DFT results

formula & space group & functional & result \\
\hline
Ba4InSbO8 & No. 65 & r2SCAN shifted to the HSE06 gap & refractive index along the a axis at 589 nm 1.97; real part of the refractive index for E ∥ b at 589 nm 2.01; real part of the refractive index for E ∥ c at 589 nm 1.97 \\
Cs3La2CeS6 & No. 12 & r2SCAN+rVV10 shifted to the HSE06 gap & n(589 nm, E ⊥ ab) 1.99; refractive index along the a axis at 589 nm 2.07; real part of the refractive index for E ∥ b at 589 nm 2.07 \\
AsSeBr & P21/m & r2SCAN+rVV10 shifted to the HSE06 gap & principal index of refraction at λ = 589 nm with vibration direction 30° from c 3.37; n(589 nm) at 29° from the a axis 3.92; real part of the refractive index for E ∥ b at 589 nm 4.34 \\
Sr2GaTiS5 & Cmc21 & r2SCAN shifted to the HSE06 gap & refractive index along the a axis at 589 nm 2.46; real part of the refractive index for E ∥ b at 589 nm 2.33; real part of the refractive index for E ∥ c at 589 nm 2.30 \\
Na2CeTeO6 & No. 148 & r2SCAN shifted to the HSE06 gap & ordinary index n_o at 589 nm (E ⊥ c) 1.99; real part of the refractive index for E ∥ c at 589 nm 1.97 \\
BaCe2FeS5 & No. 140 & r2SCAN shifted to the HSE06 gap & ordinary index n_o at 589 nm (E ⊥ c) 2.86; real part of the refractive index for E ∥ c at 589 nm 3.69 \\
Na3AgZr2Se6 & No. 12 & r2SCAN shifted to the HSE06 gap & n(589 nm, E ⊥ ab) 2.90; refractive index along the a axis at 589 nm 3.95; real part of the refractive index for E ∥ b at 589 nm 4.03 \\
C8H9NS & No. 14 & r2SCAN+rVV10 shifted to the HSE06 gap & real part of the refractive index for E ∥ b at 589 nm 1.81; principal index of refraction at λ = 589 nm with vibration direction 19° from c 1.88; n(589 nm) at 24° from the a axis 1.97 \\